Computed values

Within r2SCAN+D3(BJ), an ultrathin sheet of Janus SnSSe (2 layers) is found to have a directionally averaged hole effective mass (harmonic mean) of 0.424 m₀.
Within GGA-PBE, Pt3Ti3Ge2Si (I-4m2) is found to have a directionally averaged hole effective mass (harmonic mean) of 0.686 m₀, a Hill shear modulus of 61.99 GPa, a VRH-averaged elastic modulus E of 164.3 GPa, an elastic modulus C11 of 252.3 GPa and an elastic modulus C12 of 87.18 GPa.